DFT results

Compound & Case & Functional & Remark & Initial-state part of the Si 2p3/2 shift (relative to Si bonded to H and 3 N in gaseous SiH(NMe2)3, after adding the adsorbate-free surface's work function) [eV] \\
\hline
bare TiN (100) substrate & Si atom (in C4H13N2Si; bonded to H and 2 N, and to Ti of the surface) of the adsorbed product of the step SiH(NMe2)3 → SiH(NMe2)2* + NMe2*, adsorbed at an areal density of 0.86/nm² & r2SCAN ΔSCF on r2SCAN+rVV10 geometries & not checked against measurements; the program warned about the relaxation's electronic state; the product may have lower forms & -0.82 \\